First-principles data

At the r2SCAN meta-GGA level, the (20-21) hexagonal AlHf3N2 surface (space group P63/mmc, hexagonal) shows a surface energy per unit area of 1.93 J m-2.
At the r2SCAN+rVV10 level, the (100) surface of CaAuIn (space group Pnma) shows a surface energy per unit area of 1.09 J m-2.